formula  space group  case  functional  mean outward shift of the defect site's first shell of neighbours [Å]  largest shift of a host atom [Å]
TiPt7Si8  Pm  neutral Si vacancy (site 2 of 8), 32-atom cell  r2SCAN  0.008  0.144
BiSbSeTe2  R3m  neutral Sb-on-Se antisite, 35-atom cell  PBE+D3(BJ)  -0.011  0.078
TiN  -  neutral Ti monovacancy, 32 atoms/cell  PBE  0.041  0.064
rhombohedral ZnSiN2  #160  neutral N monovacancy (next to 3 Si and 1 Zn), 28 atoms/cell  PBE  -0.030  0.237
rhombohedral Mn2ZrTiO6  #146  neutral Zr monovacancy, 40 atoms/cell  PBEsol  0.215  0.365
langasite-type Sr3Al3Si2TaO14  -  neutral O monovacancy (next to 1 Al and 1 Ta), 46 atoms/cell  PBEsol  -0.081  0.212
monoclinic YSc4Al2N7  #8  neutral antisite Y on the Sc sublattice (site 2 of 4), 42 atoms/cell  r2SCAN  0.082  0.497
zinc-blende CdSe  #216  neutral antisite Cd on the Se sublattice, 32 atoms/cell  PBEsol  0.174  0.174
monoclinic MgCd4STe4  #8  neutral Cd monovacancy (site 4 of 4), 30 atoms/cell  PBE  -0.254  0.277
trigonal InGaAs2  #156  neutral antisite Ga on the As sublattice (next to 4 In), 32 atoms/cell  PBEsol  -0.015  0.094
hexagonal HfZrN2  #187  neutral N monovacancy, 36 atoms/cell  r2SCAN  0.028  0.093
fcc Sn  -  neutral vacancy, 27 atoms/cell  PBE  -0.006  0.014